Simulation summary

compound & symmetry & system & theory & result \\
\hline
Bi$_{2}$InS$_{4}$Cl & C2/m, No. 12 & pair: Cl S & a learned potential & cost of the cheapest exchange of two atoms by a learned potential 0.83 eV; height of the lowest other order in a small cell by a learned potential 81 meV per atom \\
RbZn$_{2}$Bi$_{2}$ & I4/mmm, No. 139 & pair: Bi Zn & a learned potential & cost of the cheapest exchange of two atoms by a learned potential 1.97 eV; height of the lowest other order in a small cell by a learned potential 296 meV per atom \\
NiAs-type titanium monoantimonide & P6$_{3}$/mmc, No. 194 & - & a learned potential & cost of the cheapest exchange of two atoms by a learned potential 6.11 eV \\
Sc$_{2}$OsIn & P4/mmm, No. 123 & pair: In Os & a learned potential & cost of the cheapest exchange of two atoms by a learned potential 0.93 eV; height of the lowest other order in a small cell by a learned potential 40 meV per atom \\
PbNbS$_{2}$ & P6$_{3}$/mmc, No. 194 & pair: Nb Pb & a learned potential & cost of the cheapest exchange of two atoms by a learned potential 6.86 eV \\
LiSrAuSnP & P4/nmm, No. 129 & pair: Au Li & a learned potential & cost of the cheapest exchange of two atoms by a learned potential 0.68 eV; height of the lowest other order in a small cell by a learned potential 70 meV per atom \\
skutterudite BaPt$_{4}$Ge$_{12}$ & - & pair: Ge Pt & a learned potential & cost of the cheapest exchange of two atoms by a learned potential 1.56 eV; height of the lowest other order in a small cell by a learned potential 81 meV per atom \\